[r²SCAN+rVV10] hexagonal Sb3 Sr1 Zn3 [P6₃/m]: nearest neighbours (Zn–Sb) = 2.62 Å, nearest neighbours (Sr–Sb) = 3.46 Å
[r2SCAN meta-GGA] tetragonal Mg2 Y3 Zn1 [P4/mmm]: nearest neighbours (Y–Zn) = 3.10 Å, nearest neighbours (Y–Mg) = 3.28 Å
[r²SCAN+rVV10] AcI2F [R3m]: nearest neighbours (Ac–F) = 2.55 Å, nearest neighbours (Ac–I) = 3.41 Å
[r2SCAN meta-GGA] orthorhombic Mg1 Sn3 Y1 [Pbcm]: nearest neighbours (Sn–Sn) = 3.00 Å, nearest neighbours (Mg–Sn) = 3.02 Å, nearest neighbours (Y–Sn) = 3.13 Å
[r2SCAN meta-GGA] hexagonal Ac1 As1 Pd1 [P6₃/mmc]: nearest neighbours (Pd–As) = 2.59 Å, nearest neighbours (Ac–As) = 3.32 Å
[r²SCAN+rVV10] LaIrBr [P-3m1]: nearest neighbours (Ir–Ir) = 2.51 Å, nearest neighbours (La–Br) = 3.13 Å, nearest neighbours (La–Ir) = 3.13 Å
[r2SCAN meta-GGA] monoclinic O8 P2 Ta1 Tl1 [C2/m]: nearest neighbours (P–O) = 1.48 Å, nearest neighbours (Ta–O) = 1.94 Å, nearest neighbours (Tl–O) = 2.98 Å
[r2SCAN meta-GGA] Ta4Mn3Fe [Pmmm]: nearest neighbours (Ta–Mn) = 2.63 Å, nearest neighbours (Ta–Fe) = 2.64 Å
[r2SCAN meta-GGA] rhombohedral O12 V1 Y6 [R3̄]: nearest neighbours (V–O) = 1.91 Å, nearest neighbours (Y–O) = 2.19 Å
[r²SCAN+rVV10] cubic Cd1 Cl6 Cs2 Sn1 [Fm3̄m]: nearest neighbours (Cd–Cl) = 2.61 Å, nearest neighbours (Sn–Cl) = 2.76 Å, nearest neighbours (Cs–Cl) = 3.80 Å
[r2SCAN meta-GGA] cubic Rh7 Y1 [Fm3̄m]: nearest neighbours (Rh–Rh) = 2.75 Å, nearest neighbours (Y–Rh) = 2.75 Å
[r2SCAN meta-GGA] ScMgAg3 [Cmcm]: nearest neighbours (Mg–Ag) = 2.85 Å, nearest neighbours (Sc–Ag) = 2.87 Å
[r2SCAN meta-GGA] Ca3V2Cu2P4 [P-3m1]: nearest neighbours (Cu–P) = 2.28 Å, nearest neighbours (V–P) = 2.43 Å, nearest neighbours (Ca–P) = 2.93 Å
[r2SCAN meta-GGA] MgNi5Ga4 [P4/mmm]: nearest neighbours (Ni–Ga) = 2.43 Å, nearest neighbours (Mg–Ni) = 2.69 Å
[r2SCAN meta-GGA] tetragonal Al1 Ga5 Y1 [P4/mmm]: nearest neighbours (Ga–Al) = 2.67 Å, nearest neighbours (Y–Ga) = 2.89 Å
[r2SCAN meta-GGA] monoclinic Ba5 Mn1 N5 [C2/m]: nearest neighbours (Mn–N) = 1.72 Å, nearest neighbours (Ba–N) = 2.58 Å
[r2SCAN meta-GGA] rhombohedral Mg4 Pd2 Pt1 [R3̄m]: nearest neighbours (Mg–Pd) = 2.67 Å, nearest neighbours (Mg–Pt) = 2.73 Å
[r²SCAN+rVV10] rhombohedral Ba3 Ce1 S6 V1 [R3̄c]: nearest neighbours (V–S) = 2.53 Å, nearest neighbours (Ce–S) = 2.76 Å, nearest neighbours (Ba–S) = 3.16 Å
[r2SCAN meta-GGA] monoclinic As3 Mn2 [C2/m]: nearest neighbours (As–As) = 2.44 Å, nearest neighbours (Mn–As) = 2.47 Å
[r2SCAN meta-GGA] RaTiTeO6 [P-31c]: nearest neighbours (Te–O) = 1.93 Å, nearest neighbours (Ti–O) = 1.97 Å, nearest neighbours (Ra–O) = 2.79 Å
[r2SCAN meta-GGA] La2YAl2 [P4/mbm]: nearest neighbours (Al–Al) = 2.67 Å, nearest neighbours (Y–Al) = 3.21 Å, nearest neighbours (La–Al) = 3.35 Å
[r2SCAN meta-GGA] BiPt2O4 [I41/a]: nearest neighbours (Pt–O) = 2.01 Å, nearest neighbours (Bi–O) = 2.40 Å
[r²SCAN+rVV10] NaPbAs [P63mc]: nearest neighbours (Pb–As) = 2.81 Å, nearest neighbours (Na–As) = 2.94 Å
[r2SCAN meta-GGA] cubic Br8 Ca1 Li6 [Fm3̄m]: nearest neighbours (Li–Br) = 2.79 Å, nearest neighbours (Ca–Br) = 2.83 Å
[r2SCAN meta-GGA] rhombohedral Au4 Zn3 [R3̄m]: nearest neighbours (Au–Zn) = 2.59 Å
[r²SCAN+U] orthorhombic Fe1 Nb1 O4 [Pna2₁]: nearest neighbours (Nb–O) = 1.89 Å, nearest neighbours (Fe–O) = 1.91 Å
[r²SCAN+U+rVV10] NiPdCl6 [P-31c]: nearest neighbours (Pd–Cl) = 2.33 Å, nearest neighbours (Ni–Cl) = 2.39 Å
[r2SCAN meta-GGA] Mg6RhPt2 [P-3m1]: nearest neighbours (Mg–Rh) = 2.51 Å, nearest neighbours (Mg–Pt) = 2.66 Å
[r2SCAN meta-GGA] rhombohedral Cr4 La1 Se8 [R3̄m]: nearest neighbours (Cr–Se) = 2.50 Å, nearest neighbours (La–Se) = 2.97 Å
[r²SCAN+rVV10] TaSb3S8 [R-3m]: nearest neighbours (Ta–S) = 2.46 Å, nearest neighbours (Sb–S) = 2.63 Å
[r2SCAN meta-GGA] Sc4N2Te3 [Pnma]: nearest neighbours (Sc–N) = 2.02 Å, nearest neighbours (Sc–Te) = 2.84 Å
[r2SCAN meta-GGA] monoclinic Fe2 Ni3 Pt2 [C2/m]: nearest neighbours (Fe–Ni) = 2.53 Å, nearest neighbours (Ni–Pt) = 2.56 Å